Computed values

RPA@r²SCAN gives trigonal As2PS6 (space group P-31m, No. 162) (remark: doubtful: the cell and its end members may not have kept one structure) a ΔE_mix vs. P-3m1 AsS2 and P-3m1 PS2 of -23.75 meV atom⁻¹.